Formula, Space group, Method, Electron effective mass [m_e]
Ag8SF6, R-3, r²SCAN, 0.40
CuMgPtO₄, No. 74, r²SCAN, 14.00